Formula & Symmetry & Case & Theory & Result \\
\hline
magnesium monoxide & R3m & using the ZnO cell parameters & r2SCAN & ⟨d$_{NN}$⟩ 1.969 Å; mean Mg-site bond distance (CN = 4) 1.972 Å \\
BaSnSSe & Pmm2 & using the SrSnSSe cell parameters & HSE06 & ⟨d$_{NN}$⟩ 2.856 Å; mean Ba-site bond distance (CN = 6) 3.077 Å \\